Simulation summary

Formula  Symmetry  Case  Theory  Remark  Result
Sr2NiZn2P3  #194  -  r2SCAN+rVV10  doubtful  electron spin polarization in an energy window around E_F -22.47 %
AuCu3-type USn3(111) slab  -  5.2 Å film  DFT (LDA)  not the ground state  electron spin polarization in an energy window around E_F 68.80 %
NpAsS(100) slab  #129  7.6 Å film  DFT-r2SCAN  -  electron spin polarization in an energy window around E_F 91.49 %; highest spin moment of any atom 3.969 μ_B
FeRh2Al8  -  slab cut parallel to the (001) plane, about 11 Å thick (on the ordered crystal's own axes), with In for the outermost Al  SCAN+rVV10  doubtful  electron spin polarization in an energy window around E_F 23.43 %; highest spin moment of any atom 1.544 μ_B
TaW2ReSe8  #25  -  rVV10  -  electron spin polarization in an energy window around E_F 2.43 %; Γ-point frequency of the computational cell's topmost phonon branch 273.2 cm-1; highest spin moment of any atom 0.160 μ_B; Poisson's ratio ν_H in the Hill approximation 0.239
CoNi2Cu2Al5  #99  -  DFT-r2SCAN  doubtful  electron spin polarization in an energy window around E_F -3.45 %
D03 trimanganese silicide  -  substitutional chromium impurity at the silicon site (CrSi), 1 in 8  DFT-r2SCAN  doubtful: two programs disagree under PBEsol  electron spin polarization in an energy window around E_F -41.26 %; net spin magnetisation per cell 75.88 μ_B; highest spin moment of any atom 3.530 μ_B
Pt6NiZn2  #69  neutral platinum vacancy defect (VPt) (next to 2 Ni, 8 Pt and 2 Zn), 27-atom cell  DFT-HSE06  -  electron spin polarization in an energy window around E_F -3.87 %; highest spin moment of any atom 1.435 μ_B
EuHgPb  P63mc  -  DFT-HSE06  -  electron spin polarization in an energy window around E_F 35.25 %; highest spin moment of any atom 6.991 μ_B
RbMnVBr6  #149  -  r2SCAN+rVV10  -  electron spin polarization in an energy window around E_F 100 %; highest spin moment of any atom 4.562 μ_B
TiCo2Pt  P42/mmc  neutral H interstitial, 32-atom cell  DFT-PBEsol  doubtful: the run may have ended in a false, metastable or unconverged electronic or spin state  electron spin polarization in an energy window around E_F -29.53 %
MnCo2Ge  Fm-3m  Ga substituting for Mn, 1 in 8  DFT-PBEsol  doubtful: the average over energy may be far from the value at the Fermi level itself, and can even change the other way  electron spin polarization in an energy window around E_F 55.99 %
MnAu12Ag3  #123  -  DFT-PBEsol  -  electron spin polarization in an energy window around E_F -11.57 %; highest spin moment of any atom 4.171 μ_B
Mn2Hg5(100) slab  #127  4.9 Å film  r2SCAN+rVV10  doubtful  electron spin polarization in an energy window around E_F -35.68 %
Ti2Ta2Co  #139  neutral titanium antisite on the cobalt site (TiCo), 25-atom cell  DFT-r2SCAN  doubtful  electron spin polarization in an energy window around E_F -6.85 %; net spin magnetisation per cell 0.911 μ_B; highest spin moment of any atom 1.212 μ_B
FeCo3Ge(001) slab  #63  4.0 Å film  DFT-PBEsol  doubtful  electron spin polarization in an energy window around E_F -48.95 %
Sr3Fe2GaO9  #164  -  DFT-r2SCAN  doubtful  electron spin polarization in an energy window around E_F 58.94 %
Y2Co4Si3P  #99  neutral yttrium vacancy defect (VY) (next to 8 Co, 4 P and 4 Si), 40-atom cell  DFT-r2SCAN  doubtful: the average over energy may be far from the value at the Fermi level itself, and can even change the other way  electron spin polarization in an energy window around E_F 13.20 %
Y4Ru3Ni  -  slab cut parallel to the (100) plane, about 7 Å thick ({110} on the underlying cubic axes), with Co for the outermost Ni  DFT-PBEsol  -  electron spin polarization in an energy window around E_F -28.05 %; highest spin moment of any atom 1.030 μ_B
CeRuAsO  P4/nmm  -  DFT-PBEsol  -  electron spin polarization in an energy window around E_F 65.17 %; highest spin moment of any atom 0.508 μ_B
Fe5Ni6Ge(001) slab  #71  5.2 Å film  DFT-r2SCAN  doubtful  electron spin polarization in an energy window around E_F -57.72 %
Y2CoAg  P4/mmm  (110) surface, 9.5 Å film  DFT-HSE06  -  electron spin polarization in an energy window around E_F 13.91 %; highest spin moment of any atom 1.722 μ_B
Sc3TaCo4  #123  substitutional iron impurity at the cobalt site (FeCo) (8-fold site), 1 in 16  DFT-PBEsol  -  electron spin polarization in an energy window around E_F 9.03 %
MnAu3(100) slab  #139  6.0 Å film  BEEF-vdW  doubtful  electron spin polarization in an energy window around E_F -25.04 %